DFT results

An O atom (bonded to 3 In and 1 Zn at 1.94 to 2.39 Å) in a-InGaZnO₄ model prepared by cooling at 3 K/ps (defect-free quenched configuration #7) was studied in HSE06 on r²SCAN geometries (remark: such values missed their lab check; a learned potential made the glass), where its ¹⁷O C_Q equals 2.46 MHz. Within B3LYP-D4/C-PCM, the second transition state in the aqueous cleavage of the Si-O bond of Si(OH)3-OSi(OH)3 (a cluster model of SiO2) by HF2⁻ (2 further explicit waters, etchant at 1 mol/L, associative path; at this point: Si-O breaks and H transfer) is found to have an interatomic distance r(Si-O) for the bond to the departing group of 1.933 Å and an imaginary frequency magnitude of 132 cm-1. the polar dissociation of an isolated CCl₂BrI molecule to CClBrI⁺ and Cl⁻ by electron impact was studied in r²SCAN-D4//ωB97X-D3(BJ) (remark: not checked against measurements), where its thermodynamic threshold energy at 0 K equals 6.83 eV. AlEt3 adsorbed on hydroxylated α-Al2O3(0001), with 15.3 bridging OH per nm² (molecular adsorbate, areal density 0.73 nm⁻²) was studied in r²SCAN+rVV10, where its deformation energy of the substrate equals 0.38 eV, its adsorbate preparation energy equals 0.77 eV, its interaction energy (E_int) of the distorted fragments, adsorbate and surface equals -2.97 eV and its Ec^nl contribution to E_ads equals -0.58 eV. The reaction Si2H6(g) → Si2H5* + H* (dissociative adsorption) at the two atoms of one dimer (bare Si and bare Si) on clean strained Si(001)-(2×1), ε∥ = −3.0% (slab model with a 2.22 nm² lateral cell) was studied in HSE06-D3(BJ)//r²SCAN+rVV10 (remark: not checked against measurements), where its adsorption energy before reaction, E(adsorbed) − E(separated) equals -0.84 eV and its overall reaction energy, from the separated reactants to the product equals -2.71 eV. Within optB88-vdW//r²SCAN+rVV10, the reaction CoCp2 → C10H9Co* + H* (by C-H scission; CoCp2 = bis(cyclopentadienyl)cobalt) at a full inhibitor layer of aniline (bound by aniline → C6H6N* + ½ H2; 5.4 per nm²) on Cu(111) (clean surface) (1.48 nm² of surface per supercell) (remark: not checked against measurements; a structure isn't fully relaxed; a surface atom is drawn up, over an unknown barrier; from a constrained structure, not a true saddle) is found to have an apparent barrier (transition state vs. separated reactants) of 2.01 eV, a ΔE‡ (from the adsorbed state) of 2.78 eV and a shift of the transition-state energy by the inhibitor, inhibited less uninhibited surface, each at its best site of 1.99 eV. Cl_S point defect in suspended monolayer 1T-HfS₂ was studied in rev-vdW-DF2 (remark: depends on the cell's size; not checked against measurements), where its charge-neutral formation energy with respect to Cl₂ gas and α-sulfur equals -0.35 eV. A gain peak (mostly the O-H stretch of hydrogen-bonded OH bonded to Si; the higher in wavenumber of 2 such) in the infrared difference spectrum (after less before, reacting groups only, field normal to the surface, 20 cm-1 line width) of the step O-H* + Hf(MeCp)2Me(OMe) → O-Hf(MeCp)2(OMe)* + CH4 on alpha-cristobalite SiO₂ (101) surface carrying 4.9 × 10¹⁴ single silanols/cm² (computational cell 1.6 nm² in area) was studied in r²SCAN+rVV10 (remark: not checked against measurements; the product may have lower forms), where its increase in infrared intensity per cell (equivalent single line of the same height) equals 310 km/mol. N2O adsorbed on bare W(110) (coverage 0.88 per nm², reacted: split into N2 (on W) and O (on W), 1 N-O bond opened) was studied in vdW-DF2 (remark: the same calculation in r2SCAN+rVV10 missed its lab check; other products may be lower), where its reactive adsorption energy relative to the gas-phase molecule (negative = exothermic) equals -5.45 eV. the reaction CHNH* → HCN* + H* on Si-terminated IrSi(011) (axes b < a < c) was studied in harmonic transition-state theory on RPBE//rev-vdW-DF2, where its lg(k_fwd/s⁻¹) at 200 °C equals -3.3, its lg(k_fwd/s⁻¹) at 300 °C equals -0.4, its lg(k_fwd/s⁻¹) at 400 °C equals 1.6 and its common logarithm of the rate constant of the back reaction in s⁻¹ per site, at 300 °C and unit coverages equals 4.5. RuCp2 adsorbed on bare TiN(100) (molecular adsorbate, areal density 0.86 nm⁻²) was studied in r²SCAN+rVV10, where its total Bader charge summed over the adsorbate atoms, net of nuclear charge equals -0.04 e and its adsorption-induced work function change equals -0.37 eV. Cl in place of one Si atom 4.6 Å below the Si/Ti-terminated C54-TiSi2(131) surface (axes a < b < c) was studied in r²SCAN+rVV10 on rescaled rev-vdW-DF2 geometries (remark: the same calculation in rev-vdW-DF2 missed its lab check on pure metals), where its substitutional formation energy E_f (μ_Cl from gaseous HCl minus 1/2 H₂, μ_Si from bulk solid Si) equals 1.73 eV. Within GGA-PBEsol, La-doped wurtzite GaN with La on 41.7% of cation sites (fully relaxed, single Ga₂₈La₂₀N₄₈ SQS, single domain) (remark: not checked against measurements) is found to have a C11 of 130 GPa, a C12 of 84 GPa, a C13 of 91 GPa, a C33 of 169 GPa and a C44 of 34 GPa. tetragonal (P42/nmc) ZrO2 with Y on 12.5% of the cation sites and compensating vacancies on 3.12% of the O sites, with the dopants clustered on neighbouring sites (variable-cell relaxation to zero stress, Zr₂₈Y₄O₆₂ supercell) was studied in HSE (remark: not checked against measurements), where its theoretical bandgap energy (counting any defect levels) equals 5.36 eV. Within GGA-PBEsol, diffusion of chlorine along the Σ3 (111)[11̄0] symmetrical tilt grain boundary in body-centered cubic molybdenum (remark: the same calculation in r2SCAN missed its lab check) is found to have a substitutional Cl energy relative to the most stable Cl site there of 0.00 eV and a relative energy of the Cl interstitial or interstitialcy, referenced to the most stable Cl state there of 0.13 eV. Within harmonic transition-state theory on r²SCAN+rVV10//rev-vdW-DF2, the SiHCl₂* → SiCl₂* + H* step on the Ni-terminated δ-Ni₂Si(100) slab (axes b < a < c) (remark: the same calculation in rev-vdW-DF2 missed its lab check on barriers) is found to have a lg(k_fwd/s⁻¹) at 200 °C of 10.5, a lg(k_fwd/s⁻¹) at 300 °C of 11.1, a lg(k_fwd/s⁻¹) at 400 °C of 11.4 and a common logarithm of the rate constant of the back reaction in s⁻¹ per site, at 300 °C and unit coverages of 12.9. Within RPBE on r²SCAN geometries, one impact of a neutral 14.3 eV Xe atom on bare Pt(111) (incident at 45° from the normal, on a line that passes 1.34 Å from Pt at the top and 1.03 Å from Pt at the top, slab at 0 K, at the moment of the greatest force on the projectile) (remark: not checked against measurements; one trajectory, not a mean) is found to have a potential energy V (zero for the slab at rest with the projectile far away) of 6.85 eV. CH₃CH₂CH₂C* → CH₃CH₂CHC* + H* on Ni/Si-terminated NiSi(111) was studied in r²SCAN+rVV10//rev-vdW-DF2 (remark: not checked against measurements), where its surface reaction energy ΔE, each adsorbate in its own cell equals -0.50 eV. A metal with a share of the trapped electrons at interstitial H (charge -1; with two electrons trapped on metals) in amorphous In-Ga-Zn-O (In:Ga:Zn = 3:2:1) was studied in LAK ΔSCF on r²SCAN geometries (remark: not checked against measurements; a learned potential made the glass; some sites may ionize in a larger cell; most sites include a lasting rearrangement of the glass; most sites are probably less stable than at charge +1), where its 1σ of the In 3d CLS (N = 15 sites with In as that atom) equals 0.27 eV. Within r²SCAN+rVV10, one triplet O2 molecule in fluorinated silica glass (SiOF) at 7 at.% F (simulated as Si₃₆F₈O₆₈) (static geometry at the minimum-energy site of one simulation cell, centre 3.2 Å from the closest atom of the guest-free glass, closest contact O···F = 3.14 Å) (remark: the glass is a bond-switching model; the search can miss sites where the gas takes an electron or reacts) is found to have a total Bader charge of the molecule of -0.01 e, a fraction of the free-molecule spin retained on the molecule of 1, a bond length of the molecule of 1.225 Å, a maximum displacement d_max of any glass atom of 0.02 Å and an energy cost of deforming the glass of 0.00 eV. Within r²SCAN+rVV10, one Ar atom in ZrO₂ in non-crystalline form (static geometry at the minimum-energy site of one simulation cell, centre 2.13 Å from the closest atom of the guest-free glass, closest contact Ar···O = 2.62 Å) (remark: a learned potential made the glass) is found to have a highest harmonic vibrational wavenumber of the guest in the rigid glass of 250 cm-1, a guest harm. vib. freq. (2nd highest, glass fixed) of 170 cm-1 and a 3rd largest harmonic wavenumber of the guest species with the host immobilized of 150 cm-1. Within ωB97M-V//r²SCAN+rVV10, tBuOH adsorbed on bare Ge(100), with buckled dimers (p(2×2)) (molecular adsorbate, areal density 0.78 nm⁻²) (remark: the same calculation in r2SCAN+rVV10 missed its lab check) is found to have an E_ads (negative for stable adsorption) of -1.15 eV. Within r²SCAN+rVV10//rev-vdW-DF2, the reaction AlCpCl* → Al(Cp)* + Cl* on Al-terminated Al3Ti(110) (remark: this method puts whole depositions too far uphill) is found to have a surface reaction energy ΔE, each adsorbate in its own cell of 0.20 eV. Within PW6B95-D3(BJ)//ωB97X-D3(BJ), the gas-phase silylation reaction Ta(CH₃)₃Cl₂ + SiH₄ → Ta(SiH₃)(CH₃)₂Cl₂ + CH₄ (remark: not checked against measurements) is found to have a ΔH of reaction at 298 K of -12.6 kJ/mol. Within PBE0-D3(BJ) on r²SCAN+rVV10 geometries, the reaction Si-O + HF → Si-F + H-O of one molecule with one Si-O bond in phosphorus-doped oxide (PSG) with 1 P per 8 Si (Si₃₂P₄O₇₄ cell) (at a typical Si–O–Si linkage of 162°, breaking bond 1.61 Å, target Si bonded to 4 O, leaving O to 2 Si) (remark: the glass is a bond-switching model) is found to have a theoretical Eg (Γ point, unreacted cell without the molecule) of 7.79 eV, a theoretical Γ-point band gap of the supercell in the pre-reaction complex of 7.81 eV and a theoretical product-state energy gap of the cell at the Gamma point of 7.83 eV. the gas-phase reaction GaMe2(CH2SiMe3) → GaMe2 + CH2SiMe3 was studied in a collision-limit estimate on ωB97M-V//PBE0-D3(BJ) (remark: not checked against measurements), where its log10 of the upper limit to the high-pressure-limit rate constant (s⁻¹) at 200 °C equals -16.2, its log10 of the upper limit to the high-pressure-limit rate constant (s⁻¹) at 300 °C equals -9.9 and its log10 of the upper limit to the high-pressure-limit rate constant (s⁻¹) at 400 °C equals -5.5. Within scalar-relativistic ωB97M-V, an isolated system of one neutral fluorine atom and one neutral barium atom (head-on approach along the lowest potential curve found, at the stated c.m. energy) (remark: not checked against measurements) is found to have a r_min(E = 1000 eV) of 0.4931 Å and a r_min(E = 3000 eV) of 0.3264 Å. the reaction RhCp(CO)2* → RhCp(CO)* + CO* on Rh(111) was studied in harmonic transition-state theory on r²SCAN+rVV10//rev-vdW-DF2 (remark: the same calculation in rev-vdW-DF2 missed its lab check on barriers; it probably has a faster way to split; the slab's lower magnetic state isn't used), where its lg(k_fwd/s⁻¹) at 200 °C equals 12.3, its lg(k_fwd/s⁻¹) at 300 °C equals 12.4, its lg(k_fwd/s⁻¹) at 400 °C equals 12.5, its common logarithm of the rate constant of the back reaction in s⁻¹ per site, at 300 °C and unit coverages equals 5.9 and its log10 of the reactive sticking probability at 300 °C equals 0.0. the Sigma 57 (774)[11̄0] symmetrical tilt GB in niobium with the bcc structure was studied in GGA-PBEsol (remark: not checked against measurements; the work of separation may be too high), where its interfacial work of separation equals 3.91 J/m2. Within ωB97M-V//ωB97X-D3(BJ), the gas-phase ion-pair formation e⁻ + C6H5I → C6H4I⁺ (SMILES Ic1[c]cccc1) + H⁻ + e⁻ (parent molecule: iodobenzene) (remark: not checked against measurements) is found to have a thermodynamic threshold energy at 0 K of 12.27 eV. the protonolysis reaction Pt(CH₂CHCH₂)₂(g) + HCl(g) → Pt(CH₂CHCH₂)Cl(g) + CH₃CHCH₂(g) was studied in ωB97X-D3(BJ), where its reaction entropy change ΔS at 298 K and a pressure of 1 bar equals 55.1 J/(mol K) and its ZPE correction to ΔH_rxn equals 8.9 kJ/mol. Within PBE0-D3(BJ)//ωB97X-D3(BJ), gaseous Ru(C2H4)⁺ (quartet, cation of: (ethylene)ruthenium) (remark: the doublet is spin-contaminated, so the true gap may differ much) is found to have an electronic energy of the doublet relative to the quartet of 0.55 eV.